First-principles data

We ran r²SCAN+rVV10 on monoclinic Rb₃NpSb₂Te₆ [C2/m] and found that its mean Bader charge (Rb) is 0.77 e, its mean Bader charge (Np) is 1.67 e, its mean Bader charge (Sb) is 0.74 e and its mean Bader charge (Te) is -0.91 e.
We ran r2SCAN meta-GGA on LaMg2Pd2Sn2 [R-3m] and found that its colour CIELAB (L*) is 70, its colour CIELAB (a*) is -3, its colour CIELAB (b*) is 0.00 and its colour CIELAB (C*) is 3.
We ran r2SCAN meta-GGA on tetragonal BaZn₂In₂ [I4/mmm] and found that its unscreened plasma energy of free electrons is 5.32 eV, its least unscreened plasma energy over polarisations is 5.11 eV, its lowest plasmon is 10.60 eV, its plasmonic quality −ε1/ε2 at 633 nm is 0.08, its sunlight absorbed by an opaque piece is 39 % and its daylight through a 10 nm film is 24 %.
We ran r²SCAN + spin-orbit coupling on monoclinic Al₂SiO₅ [Pm] and found that its valence spin splitting is 0.00 meV and its conduction spin splitting is 0.00 meV.
We ran r2SCAN meta-GGA on monoclinic Y₃Au₄Al₂ [C2/m] and found that its mean Bader basin volume (Y) is 15.5 Å³, its mean Bader basin volume (Au) is 30.8 Å³ and its mean Bader basin volume (Al) is 10.4 Å³.
When monoclinic K₃Sr₂OsO₆ [C2/m] is calculated with r2SCAN meta-GGA, the volume is 16.1 Å³/atom.
We ran r2SCAN meta-GGA on monoclinic BaCO₃ and found that its nearest neighbours (C–O) is 1.29 Å and its nearest neighbours (Ba–O) is 2.71 Å.
We ran r²SCAN+rVV10 on monoclinic C₁₂H₁₄N₂ [P2₁] and found that its electrons per atom (filled shells, C 2p) is 2.9, its band centre from the valence band top (filled shells, C 2p) is -4.48 eV, its electrons per atom (filled shells, H 1s) is 0.6, its band centre from the valence band top (filled shells, H 1s) is -5.15 eV, its electrons per atom (filled shells, N 2p) is 3.3 and its band centre from the valence band top (filled shells, N 2p) is -4.32 eV.
We ran r2SCAN meta-GGA on tetragonal Ba₂Au₅Ga₃ [P4̄m2] and found that its resistivity times mean free path along worst axis is 49.5 ×10⁻¹⁶ Ω m².
When triclinic C₁₄H₂₈CoN₂O₁₂ [P1̄] is calculated with HSE06 hybrid DFT, the calculated least direct gap is 3.25 eV.
We ran r2SCAN meta-GGA on MgHfZr2 [R-3m] and found that its reflectance (450 nm) is 58 %, its reflectance (550 nm) is 60 %, its reflectance (633 nm) is 57 % and its reflectance (650 nm) is 56 %.
We ran r2SCAN meta-GGA on monoclinic LiCr₅S₈ [Cm] and found that its calculated least direct gap is 1.40 eV.